DFT results

| formula | system | functional | remark | relative energy of substitutional O, referenced to the most stable O state there [eV] | energy of the O interstitial relative to the lowest-energy O configuration there [eV] |
|---|---|---|---|---|---|
| diffusion of oxygen along the Σ3 (112)[1-10] symmetrical tilt grain boundary in face-centered cubic iridium | - | RPBE | the same calculation in r2SCAN missed its lab check | 0.01 | 0.00 |
| O diffusion along the Σ7 (321)[-111] symmetric tilt grain boundary in bcc Mo | - | RPBE | the same calculation in r2SCAN missed its lab check | 1.14 | 0.00 |
| O diffusion along the coincidence interface of Mo(110) with Si-terminated 3C-SiC(111) | 6:5 coincidence cell, rotation angle 19.5°, SiC strained by 2.3% and 0.2% | RPBE | the same calculation in r2SCAN missed its lab check; an idealized interface | 0.40 | 0.00 |
| O diffusion along the coincidence interface of Ru(0001) with N-terminated WC-type TaN(0001) | matched at 16:13 surface cells, rotated by 13.9°, TaN strained by 2.2% and 2.2% | RPBE | the same calculation in r2SCAN missed its lab check; an idealized interface | 0.00 | 1.48 |
| in-plane O diffusion along the coincidence interface between Ir(111) and Si-terminated 3C-SiC(111) | 4:3 coincidence cell, rotation angle 30°, SiC strained by 1.9% and 1.9% | RPBE | the same calculation in r2SCAN missed its lab check; an idealized interface | 0.13 | 0.00 |